crystal & space group & case & theory & remark & result & experiment \\
\hline
CuO & I4/m & (100) surface, 3.4 Å film & r2SCAN meta-GGA & - & workfunction 4.9 eV & CuO (C2/c): work function 5.34 eV (photoemission) \\
tetragonal La2Y3SbO8I2 & I4mm & - & r2SCAN meta-GGA & - & electron band mass 0.83 m_e & - \\
(110) tetragonal Mo4Rh5Zn surface & P4/mmm & 3.9 Å film & HSE06 hybrid DFT & - & workfunction 4.5 eV & - \\
Pb4SnSe5 & C2/m & (110) surface, 8.1 Å film & PET-MAD-S 1.6 (machine-learned potential) & - & surface energy γ 0.4 J m⁻² & - \\
ZnCuS2 & P-4m2 & - & DFT (PBEsol) & - & cell volume per atom 18 Å^3/atom & - \\
(110) tetragonal Hf5In3 surface & P4/mmm & 8.7 Å film & BLYP & doubtful: it includes the strain energy of another functional's geometry & surface energy γ 1.1 J m⁻² & - \\
Y5InAl2 & Fmmm & - & r2SCAN meta-GGA & - & density of states within about 0.4 eV of the Fermi energy 0.912 states/eV per atom & - \\
(001) orthorhombic Hf2CrN3 surface & Immm & 9.2 Å film & DFT (PBEsol) & - & density of states within about 0.2 eV of the Fermi energy 0.379 states/eV per atom; spin polarization near the Fermi level 10.71 %; largest atomic spin magnetic moment 2.257 μ_B & - \\
tetragonal La2IrRhB2N2 & P-4m2 & - & HSE06 hybrid DFT & doubtful: it includes the strain energy of another functional's geometry & ΔE_f -1.2 eV per atom & - \\
orthorhombic In3Ga2AlAs6 & Pmm2 & - & r2SCAN meta-GGA & - & calculated largest energy gap near the Fermi level 0.582 eV; calculated HOMO-LUMO energy gap ΔE_HL 0.582 eV & - \\
MgZn2O3 & C2221 & (110) surface, 8.6 Å film & DFT (PBEsol) & - & ionisation energy 6.1 eV & - \\
TlSe-type In0.5Ga0.5Te & - & Sn on the Te site (SnTe), 1 in 16 & MACE-MPA-0 (machine-learned potential) & - & energy of substitution 1.3 eV & - \\
tetragonal AgAl3In2Se8 & P-4 & - & AK13 & - & mean high-frequency relative permittivity 5.318; directionally averaged long-wavelength refractive index 2.306 & - \\
SrZnSn2 & P21/m & (010) surface, 6.8 Å film & r2SCAN+SOC & - & calculated band gap 0.0 eV & - \\
tetragonal ordered Mg3Ga0.5Al0.5 & P4/mmm & neutral vacant Al site (VAl), 64-atom cell, from the pure elements & BEEF-vdW & doubtful: it includes the strain energy of another functional's geometry & ΔE_f 1.0 eV & - \\
(10-10) hexagonal ScPtNiGa surface & P63mc & 3.6 Å film & r2SCAN+rVV10 & doubtful & density of states within about 0.2 eV of the Fermi energy 0.674 states/eV per atom & - \\